First-principles data

W(111) contact to 1L WSSe (S side down) by r2SCAN+rVV10 (remark: the sheet didn't stay whole) -> sheet-induced vacuum level shift -0.158 eV
WSi2(110) contact to 1L MoS2 by r2SCAN+rVV10 (remark: the sheet didn't stay whole) -> sheet-induced vacuum level shift 0.345 eV
Rh(110) contact to 1L phosphorene by r2SCAN+rVV10 (remark: the sheet didn't stay whole) -> sheet-induced vacuum level shift -0.104 eV
Sn(100) contact to 1L antimonene by r2SCAN+rVV10 -> sheet-induced vacuum level shift 0.005 eV
monolayer ZrS2 on 1T-TaSe2 by r2SCAN+rVV10 -> sheet-induced vacuum level shift 0.314 eV
monolayer MoSe2 on Ir(110) by r2SCAN+rVV10 -> sheet-induced vacuum level shift -0.441 eV
1T-TaSe2 contact to 1L SnSe2 by r2SCAN+rVV10 -> sheet-induced vacuum level shift 0.293 eV
monolayer WSe2 on Ir(110) by r2SCAN+rVV10 -> sheet-induced vacuum level shift -0.698 eV
Rh(110) contact to 1L MoSe2 by r2SCAN+rVV10 -> sheet-induced vacuum level shift -0.009 eV
1T-TaSe2 contact to 1L PdS2 by r2SCAN+rVV10 -> sheet-induced vacuum level shift -0.053 eV
Pb(111) contact to 1L α-In2Se3 (octahedral In down) by r2SCAN+rVV10 -> sheet-induced vacuum level shift 0.016 eV
Pt(110) contact to 1L ZrS2 by r2SCAN+rVV10 (remark: the sheet didn't stay whole) -> sheet-induced vacuum level shift -0.005 eV